Computed values

gas-phase dissociative ionization e⁻ + Al(nPr)Cl → Al(nPr)⁺ + Cl + 2 e⁻
functional: r²SCAN-D4//ωB97X-D3(BJ)
remark: not checked against measurements
minimum energy thermochemically required for the reaction at 0 K: 11.13 eV